Simulation summary

* alpha-silicon nitride, (11-20) surface plane, top layer a half-occupied layer of N, then Si, from the bulk band edges: r2SCAN electron affinity (EA) 2.88 eV; vs measured: Si3N4 (amorphous): electron affinity 2.1 eV
* Sr2Cr3O8 (space group P-1), (011) surface plane, top layer O, then O and SrCr, from the bulk band edges: r²SCAN+U electron affinity (EA) 4.04 eV
* PZT 75/25 (Pb4Zr3TiO12) (space group P1), O vacancy, on the 1a site, fractional coordinates 0.5, 0.91, 0.01: r²SCAN with HSE06 band edges (remark: further charges may be stable) ZPL energy for hole capture by the 0 charge state 2.78 eV, lattice reorganization energy λ (h⁺ capture, initial q = 0) 0.81 eV, average phonon energy for hole capture in charge state 0 42 meV, classical barrier for nonradiative hole capture in charge state 0 1.19 eV, peak photon energy emitted if hole capture by the 0 charge state is radiative 1.97 eV, free-to-bound emission linewidth at 300 K (hole capture in charge state 0) 0.53 eV
* monoclinic gallium(III) oxide, complex of a Ge dopant on a Ga site and a F dopant on an O site: PBE0 association energy for F_O^{•} + Ge_Ga^{•} -> (F_O–Ge_Ga)^{••} (positive means attraction) -0.86 eV